Calculated properties

| crystal | space group | case | functional | remark | result |
|---|---|---|---|---|---|
| L12 Ni3Pt | #221 | Mo_Pt, site fraction 1/8 | PBEsol | - | substitution energy 0.1 eV |
| tetragonal GaZn2PN4 | #82 | - | PET-MAD-S 1.6 (machine-learned potential) | - | energy of formation -0.6 eV/atom |
| ScAu5 | C2/m | (010) surface, 6.1 Å film | r²SCAN | doubtful: it includes the strain energy of another functional's geometry | surface energy 1.2 J/m2 |
| trigonal ZnMgS2 | #156 | (11-20) surface plane, 3.9-Å-thick slab | GW (G0W0 from r²SCAN) | - | theoretical band gap 6.1 eV |